DFT results

At the DFT (LDA) level, the Rh₂NiAl (110) surface in Fm3̄m (d_slab = 8.3 Å) shows a density of states within about 0.2 eV of the Fermi level of 1.442 states/eV per atom, a spin polarisation near the Fermi level of -16.87 % and a largest spin moment on one atom of 0.598 μB.
According to r²SCAN+D3(BJ), the Zr₃NbAl₂C₂ (112̄0) surface in P3m1 (d_slab = 8.1 Å) has a density of states within about 0.2 eV of the Fermi level of 0.557 states/eV per atom.
At the r²SCAN+D3(BJ) level, a Ti-on-Sb substitution in BiSbSe₂Te in R3m (doped with 14.3% titanium) shows a lattice constant a of 4.158 Å, a lattice constant c of 29.60 Å, a mean distance from the doped site to its 6 nearest neighbours of 2.758 Å and a change in volume per atom of -0.773 %.
According to r²SCAN+SOC, the TaNbGe (001) surface in Pnma (d_slab = 12.7 Å) has a surface energy of 2.34 J/m2.
According to DFT-PBEsol, a neutral Na monovacancy in NaSr₃TaO₆ in R3̄c (44-atom host supercell, chemical potentials taken from the elemental phases) has a formation energy of 3.33 eV.
According to DFT-HSE06, In₃GaAl₈As₁₂ in Cm (remark: doubtful: it includes the strain energy of another functional's geometry) has an energy of mixing from InAl2As3 and GaAl2As3 in the Imm2 structure of 2.395 meV/atom.
At the rMS-RPBEl level, the (10-10) surface of YZrP2 in R-3m (6.6 Å film) shows a density of states within about 0.2 eV of the Fermi level of 0.641 states/eV per atom.
According to B1WC, 3R-AgGaO₂ has a calculated widest gap near the Fermi level of 1.912 eV and a calculated gap between filled and empty levels of 1.912 eV. Experiment gives AgGaO2 (R-3m) a band gap of 2.38 eV (α, delafossite).